Computed values

compound	case	theory	result
CH2CHCH2* + O* → CH2CHCH* + OH* on Rh(100)	-	rev-vdW-DF2	C-H distance in the transition state (breaking bond) 1.43 Å; H-O distance in the transition state (forming bond) 1.18 Å; magnitude of the transition state's imaginary frequency (rigid slab) 1237 cm-1; net Bader charge on the adsorbate in the transition state -0.83 e; zero-point correction to the forward barrier -0.18 eV
reaction Ru(dmbd)(CO)3* → Ru(CH3C(CH2)C(CH2)CH2)(CO)3* + H* on Ru(10-15) precovered with 1.2 dmbd per nm²	1.69 nm² cell, dmbd: 2,3-dimethylbutadiene	rev-vdW-DF2	C-H distance in the transition state (breaking bond) 1.51 Å; magnitude of the transition state's imaginary frequency (rigid slab) 976 cm-1; net Bader charge on the adsorbate in the transition state -1.82 e; zero-point correction to the forward barrier -0.09 eV